Simulation summary

crystal  symmetry  experimental value  theory  remark  energy of formation [eV/atom]
Cs2InBiBrCl5  I4mm  -  GGA-PBE  -  -1.44
GeSi11  P3m1  -  GGA-PBEsol  -  0.01
InNiAu₂Sn₂  Immm, #71  -  LDA  doubtful: it includes the strain energy of another functional's geometry  -0.12
PbCdTe2  R3m  -  revPBE  doubtful: it includes the strain energy of another functional's geometry  -0.37
HfSnTe4  I-4  -  MACE-MPA-0 (machine-learned potential)  -  -0.30
ZrTi₂MoN₄  R3m, #160  -  PET-MAD-S 1.6 (machine-learned potential)  -  -1.51
Hf2WSiO8  R3m  -  GGA-PBEsol  -  -2.63
MoSiC₂  P3m1, #156  -  optB86b-vdW  doubtful: it includes the strain energy of another functional's geometry  0.20
GeBiSbTe₄  P2, #3  -  GGA-PBEsol  doubtful: it includes the strain energy of another functional's geometry  -0.03
Cs₂LiInI₆  P4/mmm, #123  -  GGA-PBEsol  -  -1.21
AuCuSn₂  P-3m1, #164  -  LDA  doubtful: it includes the strain energy of another functional's geometry  -0.12
TaNbO4  P-3m1  -  PBE+D3(BJ)  -  -2.28
CoSi  F-43m, #216  CoSi (P213): formation enthalpy = -100.3 kJ/mol, or -0.5198 eV/atom  PET-OMat-S (machine-learned potential)  -  0.37
NaLaZr₂O₆  Imm2, #44  -  MACE-MPA-0+D3(BJ) (machine-learned potential)  -  -3.36
Ga₃AlIn₂N₆  P31m, #157  -  r²SCAN  -  -0.59
InBPAs  Pmm2, #25  -  GGA-PBEsol  -  0.12
In₂GaAl₃P₆  Cm, #8  -  MACE-MPA-0 (machine-learned potential)  -  -0.45
Sn₂HfTiO₆  Fm-3m, #225  -  LDA  -  -2.65
MoReS₂Se₂  Cm, #8  -  PBE+D3(BJ)  -  -0.57
KBiTe₂  R-3m, #166  -  PW91  -  -0.68
In₂Al₂PBi₃  Pmm2, #25  -  rSCAN  doubtful: it includes the strain energy of another functional's geometry  -0.12
VCrSi₂  P2₁, #4  -  r²SCAN  doubtful: it includes the strain energy of another functional's geometry  -0.27
Ru2Cu3Al3  P-6m2  -  SevenNet-l3i5 (machine-learned potential)  -  -0.16
Ba₂PbHfO₆  P4/mmm, #123  -  r2SCAN+rVV10  doubtful: it includes the strain energy of another functional's geometry  -2.93